First-principles data

At the r²SCAN level, Nb₅Pd [Cmmm] shows a unit-cell parameter a of 4.660 Å, a unit-cell edge length b of 13.51 Å, a unit-cell parameter c of 3.320 Å, a mass per unit volume of 9.072 g cm⁻³ and a mean NN distance of 2.788 Å.
According to PBEsol, Cs2CaO2 [P-3m1] has an εs of 15.2.
According to LDA, Ag2SbAlSe4 [I-4] has a formation energy per atom of -0.26 eV/atom.
At the HSE06 level, NiSe₆Br₂ [P1̄] (fixed PdSe₆Br₂ cell) shows a calculated bandgap energy of 1.80 eV.
At the HSE06 level, ordered Mg₀.₅Hg₀.₅SnP₂ [I4̄] (ε_[001] = -1.6%, uniaxial) (remark: without LO-TO splitting) shows a highest phonon wavenumber at q = 0 (without LO–TO splitting) of 368 1/cm.
At the PBEsol+D3 level, Rb₂SrSnS₄ [I4̄2m] shows a calculated min. direct gap of 2.328 eV.
At the TPSS level, Zr4CN [Cmmm] (+2% biaxial strain in the (010) plane) shows a mean density of states in a window of roughly ±0.2 eV centred on EF of 0.609 states/eV per atom, an E_strain of 13.79 meV/atom and an average in-plane normal stress (+ tensile, − compressive) of 6.589 GPa.
At the MS0 level, In₃Al₂NSb₄ [R3m] (remark: doubtful: it includes the strain energy of another functional's geometry) shows a formation energy per atom of -0.02 eV/atom.
At the PET-MAD-S 1.6 (machine-learned potential) level, Ta2W2Ti [C2/m] shows an average volume per atom of 16.9 Å3/atom.
At the r²SCAN level, Sn₄MgSe₂Te₃ [R3m] (fixed Pb₄MgSe₂Te₃ cell) shows a calculated min. direct gap of 0.846 eV.
According to rVV10, SrTeSO₆ [R3] (remark: doubtful) has a hole conductivity effective mass (directional harmonic mean) of 3.624 m_0.
At the r²SCAN+D3(BJ) level, HgB₂C₈N₈ [P3̄m1] (+3% biaxial strain in (0001), no Poisson relaxation) shows a lowest zone-center optical phonon frequency (negative if imaginary) of 47.37 1/cm.
According to SevenNet-0 (machine-learned potential), Ta₆ZnGa₂Al₃ [C2] has a Debye temperature ΘD from the average sound velocity of 225.7 K.
At the PET-MAD-S 1.6 (machine-learned potential) level, In₂Al₂N₃As [Pm] (remark: without LO-TO splitting) shows a highest phonon wavenumber at q = 0 (without LO–TO splitting) of 643 1/cm.
According to PBEsol, Co₂Al₃Si [Pn3̄m] has a vL (polycrystal) of 6.913 km/s, a transverse elastic wave velocity in the polycrystal of 3.510 km/s and a Debye temperature ΘD from the average sound velocity of 485.3 K.
At the r²SCAN level, FeCo4Pd [P3m1] shows a mean density of states in a window of roughly ±0.2 eV centred on EF of 0.640 states/eV per atom, a degree of spin polarisation around EF of -59.08 % and a maximum atom-resolved spin moment of 2.957 μ_B.
At the PBEsol level, SrZn₂F₆ [C2/m] (-1.2% biaxial strain parallel to (001)) shows an εs of 8.2.
According to r²SCAN+rVV10, MnPd2Pb [Fm-3m] has a formation energy per atom of -0.34 eV/atom.
According to HSE06, stannite-type Cu₂CdGeTe₄ (ε_[001] = -1.6%, uniaxial) has an average volume per atom of 28.8 Å3/atom.
According to r²SCAN, Hf3NbCN3 [I4mm] has a calculated bandgap energy of 0.00 eV.
According to r²SCAN+D3(BJ), Cu2SnGeP4 [I-4] has a mean density of states in a window of roughly ±0.2 eV centred on EF of 0.475 states/eV per atom.
At the vdW-DF3-opt1 level, Sc₂RuPt [P4/mmm] (remark: doubtful) shows a Fermi-surface average of vF of 5.028 10⁵ m/s.
At the r²SCAN level, BaIn2TeSe3 [C2] (-2% biaxial strain in the (100) plane) shows an E_strain of 4.058 meV/atom and an average in-plane normal stress (+ tensile, − compressive) of -1.004 GPa.
According to PBEsol, ordered Sn₀.₇₅Ge₀.₂₅O₂ [P4̄m2] (-1% biaxial strain parallel to (110)) (remark: without LO-TO splitting) has a highest phonon wavenumber at q = 0 (without LO–TO splitting) of 766 1/cm.